DFT results

YbNi4Au in F-43m, neutral Ni vacancy, 24-atom cell by AM05 (remark: 4f moments left out) => density of states within about 0.4 eV of the Fermi level 1.384 states/eV per atom, spin polarisation near the Fermi level -21.54 %, largest spin moment on one atom 0.311 μB
Ti2CrIr in Fm-3m by LDA => density of states within about 0.4 eV of the Fermi level 0.954 states/eV per atom, spin polarisation near the Fermi level -30.19 %, largest spin moment on one atom 0.730 μB
Fe6Ga2B in P31m, Sn substituting for Ga, 1 in 6 by LDA => density of states within about 0.4 eV of the Fermi level 0.859 states/eV per atom, spin polarisation near the Fermi level -38.38 %, net spin moment of the cell 37.96 μB, largest spin moment on one atom 2.290 μB
tetragonal Co₂HfSi₂ in I4/mmm, #139, Sr-on-Hf substitution, substitution level 1/5 by HSE12s => density of states within about 0.4 eV of the Fermi level 0.262 states/eV per atom
A15 Cr₃Rh, Ti-on-Cr substitution, substitution level 1/24 by r2SCAN (remark: doubtful) => density of states within about 0.4 eV of the Fermi level 0.970 states/eV per atom, spin polarisation near the Fermi level 0.77 %, net spin moment of the cell 2.559 μB, largest spin moment on one atom 2.416 μB
tetragonal Pt₃AuZn₂ in P4/mmm, #123, neutral Pt-site vacancy (next to 4 Au, 4 Pt and 4 Zn), supercell size: 24 atoms by r2SCAN+rVV10 => density of states within about 0.4 eV of the Fermi level 0.302 states/eV per atom
monoclinic WTi₂SnS₈ in C2/m, #12, neutral interstitial W, supercell size: 36 atoms by MS0 => density of states within about 0.4 eV of the Fermi level 0.297 states/eV per atom
CaY2ZrP4 in P2/m by MS-B86bl => density of states within about 0.4 eV of the Fermi level 0.144 states/eV per atom
orthorhombic Ta₅Au in Cmmm, #65 by optB88-vdW => density of states within about 0.4 eV of the Fermi level 0.919 states/eV per atom
rhombohedral BaRh₂Sb in R3̄m, #166 by rev-vdW-DF2 => density of states within about 0.4 eV of the Fermi level 0.615 states/eV per atom
L10 CoPt in P4/mmm, Na substituting for Co, 1 in 16 by HISS => density of states within about 0.4 eV of the Fermi level 0.320 states/eV per atom, spin polarisation near the Fermi level -39.70 %, net spin moment of the cell 38.38 μB, largest spin moment on one atom 2.464 μB
SrScPt2In in I-4m2, W substituting for Sc, 1 in 5 by r2SCAN => density of states within about 0.4 eV of the Fermi level 0.636 states/eV per atom
SrTiSn3 in P63/mmc, Nb substituting for Ti, 1 in 6 by MS-B86bl => density of states within about 0.4 eV of the Fermi level 0.537 states/eV per atom
cubic BaIr₂ in P4₃32, #212, Cu-on-Ir substitution, substitution level 1/16 by vdW-DF3-opt1 => density of states within about 0.4 eV of the Fermi level 0.632 states/eV per atom
tetragonal Rh₄CuZnGa₂ in P4/mmm, #123, Pt-on-Cu substitution, substitution level 1/4 by PBEsol => density of states within about 0.4 eV of the Fermi level 0.620 states/eV per atom
rhombohedral Ti₆NO in R3̄, #148, neutral Ti-site vacancy, supercell size: 32 atoms by r2SCAN => density of states within about 0.4 eV of the Fermi level 0.737 states/eV per atom
tetragonal Sc₃Ni₂Ga in P4/mmm, #123, Cu-on-Ni substitution, substitution level 1/8 by PBEsol => density of states within about 0.4 eV of the Fermi level 0.660 states/eV per atom
monoclinic AuSb₃Se₃ in P2₁/m, #11, Bi-on-Sb substitution (next to 2 Au and 3 Se), substitution level 1/12 by OFR2 => density of states within about 0.4 eV of the Fermi level 0.359 states/eV per atom
Mg4Co in I4/m, Cd substituting for Mg, 1 in 20 by r2SCAN => density of states within about 0.4 eV of the Fermi level 0.433 states/eV per atom
monoclinic V₂Pt₂SSe₇ in Pm, #6, I-on-Se substitution (site 2 of 7), substitution level 1/14 by LDA => density of states within about 0.4 eV of the Fermi level 0.506 states/eV per atom, spin polarisation near the Fermi level 36.18 %, net spin moment of the cell 4.374 μB, largest spin moment on one atom 1.195 μB
tetragonal NbCuAl₂ in P4/mmm, #123, Zn-on-Cu substitution, substitution level 1/8 by PBEsol => density of states within about 0.4 eV of the Fermi level 0.274 states/eV per atom
monoclinic V₂AgGa in P2₁/m, #11 by r2SCAN => density of states within about 0.4 eV of the Fermi level 0.688 states/eV per atom, shear modulus (Hill average) 56.79 GPa, Young's modulus (Hill average) 150.1 GPa, Poisson's ratio (Hill average) 0.322, longitudinal speed of sound in a polycrystal 5.240 km/s, transverse speed of sound in a polycrystal 2.687 km/s
tetragonal Pt₅Pd in P4/mmm, #123 by LDA => density of states within about 0.4 eV of the Fermi level 1.610 states/eV per atom
monoclinic AgCuNiSn in P2₁/m, #11 by PBEsol => density of states within about 0.4 eV of the Fermi level 0.387 states/eV per atom
Cr2Rh in Fd-3m by HSE12 => density of states within about 0.4 eV of the Fermi level 0.434 states/eV per atom
orthorhombic MgHfPd₂ in Cmmm, #65 by PBEsol => density of states within about 0.4 eV of the Fermi level 0.600 states/eV per atom
triclinic TiAlV₂C₄ in P1̄, #2, neutral Al-site vacancy, supercell size: 32 atoms by HSE06 => density of states within about 0.4 eV of the Fermi level 0.190 states/eV per atom
(100)-oriented β-TiCu₄ surface, t_film = 6.7 Å by HSE06 => density of states within about 0.4 eV of the Fermi level 0.440 states/eV per atom
orthorhombic Sr₂Pd₂Au₂As₂BiSb in Imma, #74 by rVV10 => density of states within about 0.4 eV of the Fermi level 0.427 states/eV per atom
LaNi6Cu6 in C2/m by r2SCAN => density of states within about 0.4 eV of the Fermi level 0.787 states/eV per atom
YZrBi in I4/mmm, Pb substituting for Bi, 1 in 10 by LDA => density of states within about 0.4 eV of the Fermi level 0.991 states/eV per atom
orthorhombic Au₆Ag₅Ge in Immm, #71, neutral antisite Ag on the Au sublattice (next to 6 Ag, 4 Au and 2 Ge), supercell size: 36 atoms by PBEsol => density of states within about 0.4 eV of the Fermi level 0.308 states/eV per atom